Calculated properties

We ran PBE0-D3(BJ) on the gas-phase reaction GaMe2(CH2tBu) → GaMe2 + CH2tBu (remark: not checked against measurements) and found that its bond-breaking enthalpy at 298 K is 292.3 kJ mol⁻¹ and its entropy change of the reaction at 298 K and 1 bar is 186 J/(mol K). When the gas-phase reaction SnMeF3 → SnMeF2 + F is calculated with PBE0-D3(BJ), the bond-breaking enthalpy at 298 K is 461.6 kJ mol⁻¹ and the entropy change of the reaction at 298 K and 1 bar is 148 J/(mol K). We ran PBE0-D3(BJ) on the gas-phase reaction PH2 → PH + H and found that its bond-breaking enthalpy at 298 K is 315.6 kJ mol⁻¹ and its entropy change of the reaction at 298 K and 1 bar is 98 J/(mol K). We ran ωB97M-V//PBE0-D3(BJ) on the gas-phase reaction Ti(C5Me5)Et3 → Ti(C5Me5)Et2 + Et and found that its bond-breaking enthalpy at 298 K is 203.2 kJ mol⁻¹, its reaction Gibbs energy, ΔrG, at T = 298 K and p = 1 bar is 148 kJ mol⁻¹, its reaction Gibbs energy, ΔrG, at T = 500 K and p = 1 bar is 111 kJ mol⁻¹ and its reaction Gibbs energy, ΔrG, at T = 700 K and p = 1 bar is 73 kJ mol⁻¹. When the gas-phase reaction B(NEtMe)3 → B(NEtMe)2 + NEtMe is calculated with ωB97M(2)//PBE0-D3(BJ) (remark: not checked against measurements), the bond-breaking enthalpy at 298 K is 459.1 kJ mol⁻¹. We ran ωB97M(2)//PBE0-D3(BJ) on the gas-phase reaction InBr3(NMe3) → InBr3 + NMe3 (remark: this method missed its lab check) and found that its bond-breaking enthalpy at 298 K is 147.2 kJ mol⁻¹. When the gas-phase reaction Zr(NMe2)3(OtBu) → Zr(NMe2)2(OtBu) + NMe2 is calculated with ωB97M(2)//PBE0-D3(BJ) (remark: not checked against measurements), the bond-breaking enthalpy at 298 K is 369.5 kJ mol⁻¹. When the gas-phase reaction InH2F → InH2 + F is calculated with r2SCAN-D4//PBE0-D3(BJ) (remark: not checked against measurements), the bond-breaking enthalpy at 298 K is 493.8 kJ mol⁻¹.